We ran rev-vdW-DF2 on Ge₃Ga₂Te₆ [R3m] and found that its cell volume per atom is 27.3 Å³ per atom.